{"formula": "orthorhombic TaIr", "sg": "Pmma", "case": "tungsten dopant on an iridium site (site 1 of 2), 8.33% W substitution", "xc": "r²SCAN", "density of states within about 0.4 eV of the Fermi level [states/eV per atom]": 0.729}
{"formula": "monoclinic ThPo2Br2", "sg": "C2/m", "xc": "PBEsol", "shortest distance between two atoms [Å]": 2.892}
{"formula": "orthorhombic Pb7SSe4Te2", "sg": "Fmm2", "case": "indium dopant on a lead site (site 3 of 7), 1/14 substitution", "xc": "r²SCAN", "remark": "doubtful: the k-mesh, or the interpolation on it, may be too coarse", "lattice constant a [Å]": 6.173, "lattice constant b [Å]": 6.277}
{"formula": "tetragonal FeCoPtNi", "sg": "I-4m2", "xc": "PBEsol", "elastic constant C12 [GPa]": 195.3, "elastic constant C13 [GPa]": 187.3, "elastic constant C33 [GPa]": 333.4, "elastic constant C44 [GPa]": 145.0, "largest spin moment on one atom [μB]": 2.829, "Poisson's ratio (Hill average)": 0.304}
{"formula": "cubic Ba2CdTeO6", "sg": "Fm-3m", "case": "(110) face, d_slab = 11.8 Å", "xc": "HSE06", "surface energy [J/m²]": 1.0}
{"formula": "tetragonal ordered Mg0.25Cd0.75Te", "sg": "I-42m", "case": "indium dopant on a cadmium site (site 1 of 2), 1/12 substitution", "xc": "HSE06", "remark": "doubtful", "net spin moment of the cell [μB]": 1}
{"formula": "tetragonal TaWIr6", "sg": "P4/mmm", "case": "neutral iridium antisite on the tantalum site, periodic cell with 32 atoms", "xc": "r²SCAN", "density of states within about 0.4 eV of the Fermi level [states/eV per atom]": 0.530}
{"formula": "ω-Ti", "case": "substitutional rhenium atom (11-fold site), 1/36 substitution", "xc": "MS1", "remark": "doubtful: it includes the strain energy of another functional's geometry", "substitution energy [eV]": -0.2}
{"formula": "tetragonal CrFe5Al4", "sg": "P4/mmm", "case": "(110) face, d_slab = 8.0 Å", "xc": "PBEsol", "remark": "doubtful", "work function [eV]": 4.8}
{"formula": "BaRh2GeP", "sg": "I4mm", "xc": "PET-OMat-S (machine-learned potential)", "remark": "without LO-TO splitting", "top optical phonon [cm⁻¹]": 334}
{"formula": "delafossite CuGaO2", "sg": "R-3m", "case": "Nb substituting for Ga, 25% Nb", "xc": "r²SCAN", "remark": "doubtful: the moment doesn't fit the electron count, so bands are partly filled on this k-mesh", "net spin moment of the cell [μB]": 1.823, "largest spin moment on one atom [μB]": 1.253}
{"formula": "Ba2SeTe", "sg": "Pmmn", "xc": "GW (G0W0 from PBE)", "computed band gap [eV]": 2.6}